Within isotropic Eliashberg theory in PBEsol, Ba2AuIn5 (#38) is found to have a T_c (isotropic Migdal–Eliashberg) of 0.4 K.
Heusler Ni2NbGa (Fm-3m) was studied in r²SCAN, where its mean atomic volume equals 13 Å^3/atom.
Sc3ZrN4 (100) (#221) was studied in r²SCAN, where its surface energy equals 1.5 J/m2.
Within GGA-PBEsol, Sc5SiSe4 (#87) is found to have a D_calc of 4.79 g/cm^3, a formation energy ΔE_cp relative to the most competing phases of 14 meV per atom and a D(E_F) of 0.46 per eV per atom.
Within r²SCAN with the gap of HSE06, with independent particles, cubic SrTiO3 (#221) is found to have a max. principal optical refractive index extrapolated to zero photon energy of 2.23 and an E_0 (Wemple-DiDomenico model) of 7.2 eV.
Mg2GaPN4 (Pmn21) was studied in r²SCAN, where its lattice contribution to the thermal conductivity along a at 300 K (Boltzmann transport, r2SCAN functional) equals 46.81 W/(m K), its b-axis κ_l at T = 300 K obtained by solving the BTE with the r²SCAN functional equals 33.05 W/(m K), its c-axis lattice thermal conductivity at 300 K from the Boltzmann transport equation with r2SCAN equals 50.52 W/(m K), its thermal-conductivity-weighted median phonon mean free path at 300 K from r2SCAN BTE calculations equals 218.8 nm, its isotopically pure average lattice thermal conductivity at 300 K (r2SCAN, BTE) equals 44.88 W/(m K) and its relative weight of four-phonon processes in the scattering of heat-conducting phonons at 300 K (r2SCAN Boltzmann transport) equals 1.9 %.
C6O2N4F6 (#14) was studied in r²SCAN+rVV10, where its G equals 7 GPa and its Young modulus equals 17 GPa.
BaMg2F6 (#123) was studied in DD-r²SCANH with spin-orbit coupling, where its lowest direct band-to-band transition energy minus band gap in DD-r2SCANH equals 0.12 eV.
Within r²SCAN, Zn2Si2AsP3 (#5) is found to have a lattice contribution to the thermal conductivity along a at 300 K (Boltzmann transport, r2SCAN functional) of 23.59 W/(m K), a b-axis κ_l at T = 300 K obtained by solving the BTE with the r²SCAN functional of 20.80 W/(m K), a c-axis lattice thermal conductivity at 300 K from the Boltzmann transport equation with r2SCAN of 24.66 W/(m K), a thermal-conductivity-weighted median phonon mean free path at 300 K from r2SCAN BTE calculations of 435.9 nm, an isotopically pure average lattice thermal conductivity at 300 K (r2SCAN, BTE) of 23.92 W/(m K) and a relative weight of four-phonon processes in the scattering of heat-conducting phonons at 300 K (r2SCAN Boltzmann transport) of 5.5 %.
MgAl2O4 spinel (#227) was studied in r²SCAN with the gap of HSE06, with independent particles, where its extinction coefficient κ of the film at a wavelength of 193 nm equals 0.00 and its refractive index n of the film at 193 nm equals 1.84.
MnRuGe (#12) was studied in r²SCAN, where its net magnetic moment μ equals 0.1 Bohr magnetons per atom.
Within r²SCAN, Mg3TaIr4 (100) (#229) is found to have a work function of 4.2 eV.
ordered Hg0.2Cd0.8Te (#82) (temperature: 300) was studied in r²SCAN, where its c-axis lattice thermal conductivity at 300 K from the Boltzmann transport equation with r2SCAN equals 1.40 W/(m K).
TiS (P-6m2) was studied in r²SCAN, where its ΔE_f equals -1.7 eV per atom. In experiments on TiS (P63/mmc), the formation enthalpy is -65 kcal/mol, or -1.41 eV/atom (298 K).
PbZn2SnN4 (Pmn21) was studied in HSE, where its mean atomic volume equals 14 Å^3/atom.
Within r²SCAN, LaBiAl2O6 (#44) is found to have a hydrostatic piezoelectric coefficient d_h of 13.3 pC/N, a minimum principal strain per unit electric field along the polar axis of -1.5 pC/N, a highest piezoelectric charge constant in shear of 38.1 pC/N and a maximum thickness-shear mode (TSM) coupling k² of 9.3 %.